We ran RPBE ΔSCF on r²SCAN+rVV10 geometries on an O atom (bonded to C; O-C 1.15 Å) of intact adsorbed tricarbonyl(1,3-cyclohexadiene)ruthenium on pristine copper (111) substrate (surface coverage 1.14 nm⁻²) (remark: its lab check passed, but had no case like this; at best metastable, as a reacted form is lower) and found that its core-level O 1s binding energy (from the Fermi level, calibrated to one measured line) is 532.99 eV.
We ran r²SCAN-D4//ωB97X-D3(BJ) (ωB97X-V for some structures) on the gas-phase oxidative addition Ru(PhEt) + CH3OH → RuH(CH3O)(PhEt) (PhEt: ethylbenzene) (remark: the same calculation in ωB97M-V missed its lab check on activation energies) and found that its activation enthalpy at 298 K (from separated reactants, singlet path) is -36.4 kJ/mol.
We ran ωB97M-V/C-PCM//B3LYP-D4 on the reaction Si(CH<sub>3</sub>)<sub>3</sub>-OSi(OH)<sub>3</sub> + HF<sub>2</sub>⁻ (aqueous Si–O cleavage, cluster model for silylated oxides or low-k films) (3 additional explicit water molecules, 1 M etchant, associative mechanism) (remark: this method missed its lab check) and found that its Gibbs energy barrier at 25 °C (largest rise from the reactants or any minimum reached first) is 89.8 kJ/mol and its log10 of the Eyring rate per bond in s⁻¹ (25 °C, 1 mol/L of etchant) is -2.9.
We ran HISS on a Ga dangling bond (backed by three N) with added Cl near the interface of SiO2 on the polar faces of GaN (distance from interface 1 0.7 Å, within GaN, (0001) Ga-face in contact with SiO<sub>2</sub>) (remark: one site in one model; the site was built around H, so may be tight; a lower structure may be missing; the passivant also bonds to other atoms; not checked against measurements) and found that its binding energy (positive if bound) relative to a free Cl atom (charge +1 before and after) is 0.58 eV, its binding energy (positive if bound) relative to a free Cl atom (charge 0 before and after) is 3.74 eV, its binding energy (positive if bound) relative to a free Cl atom (Fermi level at mid-gap of GaN) is 2.28 eV and its binding energy (positive if bound) relative to a free Cl atom (Fermi level at the CBM of GaN) is 3.74 eV.